Computed values

According to DFT-r2SCAN, Zr2O9As2 in C2/m has a high-frequency dielectric constant ε∞ of 3.44, an ε_ion of 7.29, an optical refractive index of 1.86, a double refraction of 0.056, an optical reflectivity at photon energies below Eg of 0.090 and an electronic polarizability of 19.9 Å³ per formula unit.
At the DFT-r2SCAN level, Ta2Zn2O7 in C2/m (remark: has imaginary modes) shows a high-frequency dielectric constant ε∞ of 3.83, an optical refractive index of 1.96, a double refraction of 0.038, an optical reflectivity at photon energies below Eg of 0.105, an electronic polarizability of 17.1 Å³ per formula unit and a wavenumber of the highest-lying longitudinal polar phonon of 1003 cm-1.
At the DFT-HSE06 level, Mg3Cs4H10 in Cmce shows a high-frequency dielectric constant ε∞ of 3.22, an optical refractive index of 1.79, a double refraction of 0.025, an optical reflectivity at photon energies below Eg of 0.081 and an electronic polarizability of 31.9 Å³ per formula unit.
According to DFT-HSE06, double perovskite NbCoSr2O6 in Fm-3m has a high-frequency dielectric constant ε∞ of 5.15, an optical refractive index of 2.27, a double refraction of 0.000, an optical reflectivity at photon energies below Eg of 0.151 and an electronic polarizability of 16.2 Å³ per formula unit.
At the DFT-r2SCAN level, Mg2HfTiN4 in P2/m (remark: has imaginary modes) shows a high-frequency dielectric constant ε∞ of 8.73, an optical refractive index of 2.95, a double refraction of 0.598, an optical reflectivity at photon energies below Eg of 0.244, an electronic polarizability of 14.5 Å³ per formula unit and a wavenumber of the highest-lying longitudinal polar phonon of 693 cm-1.
According to DFT-r2SCAN, LaMgB5O10 in P21/c has a high-frequency dielectric constant ε∞ of 3.08, an ε_ion of 5.79, an optical refractive index of 1.75, a double refraction of 0.032, an optical reflectivity at photon energies below Eg of 0.075 and an electronic polarizability of 15.5 Å³ per formula unit.
At the DFT-HSE06 level, RuScBa2O6 in Fm-3m shows a high-frequency dielectric constant ε∞ of 5.43, an optical refractive index of 2.33, a double refraction of 0.000, an optical reflectivity at photon energies below Eg of 0.160 and an electronic polarizability of 19.2 Å³ per formula unit.
According to r2SCAN and r2SCAN+rVV10, Bi4TeS5 in C2/m has a high-frequency dielectric constant ε∞ of 17.4, an optical refractive index of 4.17, a double refraction of 1.054, an optical reflectivity at photon energies below Eg of 0.376, an electronic polarizability of 59.7 Å³ per formula unit and a wavenumber of the highest-lying longitudinal polar phonon of 283 cm-1.